Computed values

formula; space group; system; method; remark; result
isolated neutral Rh–Pb atom pair; -; best candidate found for the electronic ground state; scalar-relativistic r²SCAN; -; "energy difference ΔE between the second-lowest and lowest electronic configurations found at a separation of 0.4 Å 0.95 eV; energy difference ΔE between the second-lowest and lowest electronic configurations found at a separation of 0.45 Å 0.02 eV; energy difference ΔE between the second-lowest and lowest electronic configurations found at a separation of 0.5 Å 0.16 eV; energy difference ΔE between the second-lowest and lowest electronic configurations found at a separation of 0.9 Å 0.08 eV; energy difference ΔE between the second-lowest and lowest electronic configurations found at a separation of 1.2 Å 0.94 eV; energy difference ΔE between the second-lowest and lowest electronic configurations found at a separation of 1.3 Å 0.04 eV"
the aqueous half-reaction [CoF2(H2O)4]⁺ + e⁻ ⇌ [CoF2(H2O)4]; -; -; ωB97M-V/SMD//B3LYP-D4 with no outer waters and a literature proton hydration energy; "this method missed its lab check; the method's mean absolute error on like measurements is 0.49 V"; standard reduction potential on the SHE scale 1.84 V
a free-standing (100) film of 6 cation layers cut from polar orthorhombic (Pca21) Hf0.5Zr0.5O2; -; polar axis c, Hf and Zr in alternate planes, 1×2 cell, bare, doped with 1 La for Hf and 1 interstitial H per 51 Å² cell, dopants in the second cation layer at the face with the lower vacuum level before doping; r²SCAN on r²SCAN+rVV10 geometries; "not checked against measurements; includes a move of the H to the surface"; "solution energy relative to hexagonal La₂O₃, H₂O and monoclinic HfO₂ -0.319 eV per La; doping-induced shift in the vacuum-level offset (high-E_vac side minus low-E_vac side, as assigned before doping) 0.74 eV"
Ru adatom on W(211); -; -; DFT (PBEsol); the same calculation in r2SCAN+rVV10 missed its lab check on metal adatoms; energy of adsorption from the free atom (negative for stable adsorption) -7.720 eV
bare Mo(110); -; "N atom (in CH3N; bonded to C, and to 3 Mo of the surface) of the adsorbed product of the step NMe2* → NMe* + CH3* (earlier: NMe2 is adsorbed alone), coverage 0.89 per nm²"; RPBE ΔSCF on r²SCAN+rVV10 geometries; "its lab check passed, but had no case like this; the product may have lower forms"; N 1s core-level binding energy relative to EF (calibrated against one experimental peak) 397.39 eV
Si(100)-(2×1):F with one F on each dimer atom; -; etch step (*Si)2(*SiF)Si• + IF5(g) → (*Si)2(*SiF)SiF + IF4(g) (the dangling bond taking F from IF5), lateral cell area of 1.18 nm²; HSE06-D3(BJ)//r²SCAN+rVV10; "this method missed its lab check on barriers; semilocal DFT tends to lower or remove radicals' barriers"; "ΔE‡ relative to the adsorbed state 0.39 eV; energy of the TS referenced to the separated reactants -0.14 eV; ETS − E_products(ads) 1.90 eV; overall activation energy with desorption included, taken as the largest climb from any state to a later one 0.39 eV"
α-quartz silica; P3₂21, #154; interstitial copper atom (Cuᵢ), total magnetic moment 1 μB for q = 0 and 0 μB for q = -1, metastable configuration at q = -1; DFT (r2SCAN); "one charge is never the lowest (negative U); such values missed their lab check"; spectral width of the emission at T = 0 K (h⁺ capture, initial q = -1) 0.62 eV
gas-phase reaction NbPhF4 → NbF4 + Ph; -; -; ωB97M(2)//PBE0-D3(BJ); not checked against measurements; bond dissociation enthalpy at 298 K 283.6 kJ/mol
amorphous ternary oxide containing indium and zinc in a mole ratio of 1 to 5; -; O atom (neighbours Zn at 1.95 Å (which has 4 O), Zn at 1.96 Å (4 O), Zn at 1.98 Å (4 O), Zn at 2.04 Å (4 O)), undefected host, quenched structure no. 1; r²SCAN ΔSCF; "not checked against measurements; a learned potential made the glass"; O 1s core-level binding energy shift relative to the O average in the defect-free film 0.25 eV
wurtzite AlN with Zn on 16.7% of the cation sites and Si on 16.7% of the cation sites; -; (0001) film at -2% biaxial strain, one quasi-random Al32Zn8Si8N48 cell, single domain; DFT (LDA); not checked against measurements; "elastic tensor component C11 414 GPa; elastic tensor component C12 171 GPa; elastic tensor component C13 118 GPa; elastic tensor component C33 437 GPa; elastic tensor component C44 98 GPa"
amorphous form of InGaZnO₄; -; "Zn atom (neighbours O at 1.87, 1.89 and 1.90 Å; nearest metal In at 2.99 Å; 2.36 Å from the defect) at an O vacancy holding one H (charge 0; as H on metal; the missing O was bonded to 2 In and 1 Zn; nearest metals In at 1.9 Å, In at 2.2 Å, Zn at 2.4 Å, Ga at 3.4 Å and Ga at 3.6 Å)"; DFT (r2SCAN); "not checked against measurements; a learned potential made the glass; it may ionize in a larger cell; the isotropic part lacks core polarization; this form is never the stable one in HSE06"; "isotropic ⁶⁷Zn hyperfine coupling constant 55.6 MHz; principal ⁶⁷Zn hyperfine coupling constant of smallest magnitude 49.4 MHz; principal value of A(⁶⁷Zn) with the second-largest magnitude 52.4 MHz; ⁶⁷Zn hyperfine coupling Azz (largest-magnitude principal value) 65.0 MHz"
amorphous mixed oxide of indium, gallium and zinc in the atomic proportions 3:1:2; -; "Zn atom (bonded to 4 O; 3.83 Å from the defect) at an O vacancy (charge +2; the missing O was bonded to 1 In, 1 Ga and 2 Zn; nearest metals Zn at 2.6 Å, Zn at 2.9 Å, Ga at 3.1 Å, In at 3.1 Å and In at 3.4 Å)"; DFT (r2SCAN); "such values missed their lab check; a learned potential made the glass; includes a lasting rearrangement of the glass"; "QCC C_Q for Zn-67 -15.6 MHz; EFG tensor asymmetry 0.89"
HfZrO4; Pc; vacancy of Hf next to a vacancy of O, an ordered alloy, in its lowest form at each charge; hybrid DFT (HSE06); "the supercell may bias an open shell's anisotropy; not checked against measurements"; "lowest principal elastic dipole moment at charge -3 and EF = Ev (positive sign: defect expands the lattice) 1.8 eV; middle of the three eigenvalues of the elastic dipole P, charge state q = -3, Fermi level pinned at the VBM, P > 0 for expansion 13.4 eV; P_max(q = -3, EF = E_VBM), largest eigenvalue of the elastic dipole tensor (positive = expansion) 15.2 eV"
fcc Cu(110) under a thin melt-quenched Ru layer; -; layer of 30 atoms per nm², mean of 2 samples, 108 Å² surface cell; DFT (r2SCAN); "not checked against measurements; a learned potential made the layer; so thin a layer can crystallize, which makes the result depend on the cell"; "k∥-conserving fraction of electron reflection 0.33; fraction of electrons undergoing interband reflection 0.00"
N_S in a puckered GeS single layer without substrate; -; -; hybrid DFT (HSE06); not checked against measurements; formation energy for q = 0, chemical potentials from N₂ gas and α-S 2.19 eV
gas-phase reaction TaCl5(py) → TaCl5 + pyridine; -; py: pyridine; a collision-limit estimate on PBE0-D3(BJ); not checked against measurements; "common logarithm of an upper bound on the high-pressure-limit rate constant in s⁻¹ at 200 °C 5.9; common logarithm of an upper bound on the high-pressure-limit rate constant in s⁻¹ at 300 °C 8.1; common logarithm of an upper bound on the high-pressure-limit rate constant in s⁻¹ at 400 °C 9.7"
thermal ALD of RhSi on Si-terminated MnP-type RhSi(011) (axes b < a < c) from Rh(Me-amd)(CO)2, then SiH3N(CH3)2; -; doses: 10 Pa for 2 s then 100 Pa for 10 s, with 5 s purges, Me-amd: N,N'-dimethylacetamidinate; a mean-field microkinetic model on optB88-vdW//rev-vdW-DF2 (worse than guessing on published processes); "this model missed its lab check; growth from the precursor alone may be false; the precursor already loosens a ligand as it lands; the model has no sink for the precursor's carbon, so any that stays limits growth; no growth of RhSi, with solid Si3N4 favoured; that may be false, as this functional puts deposition too far uphill; not yet steady"; "net growth per cycle (GPC) of Rh at 100 °C 0.024 atoms/nm²; net growth per cycle (GPC) of Si at 100 °C 0.031 atoms/nm²"
V_O with 2 added H near the a-HfO₂/a-In₃GaZn₂O₈ interface; -; a-HfO₂ side of interface 1, d = 0.1 Å; hybrid DFT (HSE06); "one site in one model; a lower structure may be missing; the passivant doesn't stay bonded at the defect; not checked against measurements"; Eb relative to 2 free H atoms (positive if bound), at fixed charge q = +2 4.82 eV
unmodified (001) face of monoclinic-phase HfO₂; -; "etch step *HfF + HF(g) → *HfF-F + H (on 1 O) (HF splitting its H-F bond; once the site has reacted with 1 HF), lateral cell area of 1.06 nm²"; HSE06-D3(BJ)//r²SCAN+rVV10; "not checked against measurements; the surface is metastable, as it has a lower form"; "adsorption energy of the unreacted molecule (negative = exothermic) -0.37 eV; ΔE from the separated reactants to the product -2.50 eV"
1.56 at.% Al-substituted Ge (Fd-3m, impurity density 6.8×10²⁰ cm⁻³); -; periodic charge-neutral doping, pristine r2SCAN lattice constants, SOC not included, using the L-valley conduction band edge; LAK on r²SCAN geometries; not checked against measurements; "hole Fermi energy measured down from the top of the valence band 0.312 eV; Fermi level position below the conduction band minimum 1.050 eV"
first intermediate in the aqueous cleavage of the Ge-Ge bond of GeH(OH)2-GeH3 (a cluster model of germanium) by OH⁻; -; "3 further explicit waters, etchant at 1 mol/L, associative path; at this point: adduct"; ωB97M-V/SMD//B3LYP-D4; -; "Ge-Ge Wiberg bond order (bond to the leaving group) 0.92; IAO charge on the central Ge atom 1.03 e; leaving Ge atom charge (IAO) 0.22 e"
V_O in a-In-Ga-Zn-O (In:Ga:Zn = 1:1:2); -; 162-atom supercell, sample 1, EF at the CBM, referenced to ½O₂; HSE06 (relaxed in HSE06); "a learned potential made the glass; not checked against measurements"; lowest defect formation energy over all sites, charge state 0 2.13 eV
H₂O-loss channel in gas-phase electron ionization of GeH₂(OH₂) yielding 2 electrons and GeH₂⁺ as loosely associated fragments; -; -; B2GP-PLYP-D3(BJ)//ωB97X-D3(BJ); not checked against measurements; minimum energy thermochemically required for the reaction at 0 K 9.22 eV
gas-phase insertion reaction of SiF₂ with SiH₂Cl₂ giving SiHCl₂SiHF₂; -; -; r²SCAN-D4//ωB97X-D3(BJ); -; enthalpy change from reactants to products at 298 K -133.0 kJ/mol
wz-Al₀.₇₅Sc₀.₂₅N:Mg,Si with 8.33% Mg and 8.33% Si as percentages of all cation sites; -; 0 GPa, Al₂₈Sc₁₂Si₄Mg₄N₄₈ quasirandom supercell, single configuration, one polar domain; r²SCAN+rVV10; not checked against measurements; "piezoelectric stress coefficient e33 2.27 C m⁻²; piezoelectric stress coefficient e31 -0.71 C m⁻²; piezoelectric stress coefficient e15 -0.28 C m⁻²; e31,f -1.90 C m⁻²"
elementary step *NH₃ + *F → *NH₂ + *HF on the Si-terminated (011) surface of IrSi (b < a < c setting); -; -; optB88-vdW//rev-vdW-DF2; "the same calculation in rev-vdW-DF2 missed its lab check; no saddle was found on the path; the top lies below the separated reactants or products"; Ea along the proposed path (from separately adsorbed reactants) 1.47 eV
amorphous ternary oxide containing indium and gallium in a mole ratio of 1 to 2; -; "H atom (neighbours Ga at 1.63 Å (which has 4 O), Ga at 1.84 Å (5 O); nearest O at 2.43 and 2.49 Å) at an O vacancy holding one H (charge -1; as H on metal; the missing O was bonded to 2 In and 2 Ga; nearest metals Ga at 1.9 Å, Ga at 2.4 Å, In at 2.5 Å, In at 2.6 Å and In at 2.7 Å)"; DFT (r2SCAN); "such values missed their lab check, which had only other elements; a learned potential made the glass; metals trap two of the electrons, and in HSE06 such forms are almost never as stable as charge +1"; "electric quadrupole coupling constant C_Q of the ²H nucleus 0.082 MHz; EFG tensor asymmetry 0.10"
neutral loss of NSi₂H₆ on electron ionization of gaseous SiH(NSi₂H₆) (products: SiH⁺ + NSi₂H₆ + 2 e⁻); -; -; CCSD(T)//ωB97X-D3(BJ); not checked against measurements; minimum energy thermochemically required for the reaction at 0 K 12.61 eV
perovskite CaTiO3 with 1 Mg for Ti and 1 O vacancy in 8 formula units; -; lowest arrangement found, stress-free, space group P1, pseudocubic axes a ≤ b ≤ c, single domain at 0 K and fixed strain; r²SCAN+rVV10 with PBEsol's Born charges and ε∞; "this method missed its lab check; the cell is polar, so this may be a frozen ferroelectric's response; r2SCAN+rVV10 overestimates undoped CaTiO3's permittivity"; "minimum principal static relative permittivity 104; intermediate principal value of the static permittivity tensor 115; largest principal zero-frequency dielectric constant 145"
4H-silicon carbide; P6₃mc, #186; boron-fluorine pair (B_C–Fᵢ), 4H polytype, charge +1, spin 1/2, on the quasi-cubic site of C, about Cs symmetry, nucleus: Si with 3 C at 1.87 to 1.90 Å and 1 B at 1.92 Å, 1.92 Å from the atom with the most spin, mean of 2 alike; hybrid DFT (HSE06); -; "atomic spin population (Voronoi partitioning) 0.017 electrons; local s-channel spin population (PAW-sphere projection) -0.002 electrons; spin-up minus spin-down p occupation in the atom's PAW sphere 0.004 electrons; d-projected spin magnetization within the atom's PAW sphere 0.007 electrons"
neutral complex [TiO(C₄H₂O₄)(H₂O)₃] in water; -; "distorted octahedral, singlet, ligand bound by 2 carboxyl O; ligand, in any protonation state: maleate"; B3LYP-D4/C-PCM with no outer waters; -; "bond length r(Ti–O) to the ligand's carboxyl group 1.960 Å; r(Ti-oxo) 1.632 Å; shortest Ti–Ow bond distance 2.137 Å; d_max(Ti–OH2) 2.524 Å"
Si₀.₅Ge₀.₅(100)-(2×1) with its dimer atoms each bearing one H; -; "etch step (*Ge)Ge(OH)3 + H2O(g) → *GeH + Ge(OH)4(g) (H2O breaking the last Ge-Ge back bond; once the site has reacted with 2 H2O), lateral cell area of 1.22 nm²"; transition-state theory on HSE06-D3(BJ)//r²SCAN+rVV10; "r2SCAN+rVV10 missed its lab check on barriers; one random arrangement of the alloy"; "log10 of the rate per vacant site in s⁻¹ for barrier crossing from the gas phase, 1 Torr and 25 °C -19.9; log10 of the rate per vacant site in s⁻¹ for barrier crossing from the gas phase, 1 Torr and 250 °C -10.7; log10 of the rate per vacant site in s⁻¹ for barrier crossing from the gas phase, 1 Torr and 600 °C -5.7; log10 of the surface reaction rate constant in s⁻¹ at 25 °C, from the adsorbed state -16.0; log10 of the surface reaction rate constant in s⁻¹ at 250 °C, from the adsorbed state -4.2; log10 of the surface reaction rate constant in s⁻¹ at 600 °C, from the adsorbed state 2.1"